DFT results

Task: estimate the TASK on r²SCAN geometries result for Br-doped SnO$_{2}$ (P42/mnm, 1.04% of O sites substituted, 5.7×10²⁰ cm⁻³) (periodic array of neutral dopants, at the undoped r2SCAN lattice, site symmetry mm2, no spin-orbit coupling) (remark: the same calculation in HSE06 missed its lab check; another form is close in energy, and other methods may prefer it).
Answer: m*$_{opt}$ ∥ c (undoped host, rigid bands, same n) 0.317 m0 and Drude effective mass transverse to the c axis of the dopant-free host with the same number of electrons in rigid bands 0.383 m0

Task: estimate the LAK on r²SCAN geometries result for Si-doped InGaZnO$_{4}$ (R3m, 4% of Ga sites, 4.9×10²⁰ cm⁻³) (crystal with Ga and Zn in separate layers, periodic array of neutral dopants, at the undoped r2SCAN lattice, no spin-orbit coupling) (remark: the same calculation in HSE06 missed its lab check).
Answer: m*$_{opt}$ ∥ c (undoped host, rigid bands, same n) 0.361 m0 and Drude effective mass transverse to the c axis of the dopant-free host with the same number of electrons in rigid bands 0.358 m0

Q: What does HSE06 on r²SCAN geometries give for substitutionally Ti-doped Zn$_{2}$SnO$_{4}$ (P$_{4122}$) (6.25% of Zn sites, 1.5×10²¹ cm⁻³) (periodic array of neutral dopants, site beside 6 O, at the undoped r2SCAN lattice, site symmetry 2, no spin-orbit coupling) (remark: this method missed its lab check)?
A: The m*$_{opt}$ ∥ c (undoped host, rigid bands, same n) is 0.449 m0 and the Drude effective mass transverse to the c axis of the dopant-free host with the same number of electrons in rigid bands is 0.457 m0.

Q: What does r2SCAN give for P-4m2 GaAlAs$_{2}$ with 6.8×10²⁰ C atoms/cm³ occupying 3.12% of the As positions (ordered alloy, periodic array of neutral dopants, at the undoped r2SCAN lattice, no spin-orbit coupling) (remark: the same calculation in HSE06 missed its lab check)?
A: The rigid-band c-axis hole optical mass of the dopant-free host at the same carrier concentration is 0.482 m0 and the hole optical effective mass perpendicular to c from the rigid bands of the pristine host at equal carrier density is 0.485 m0.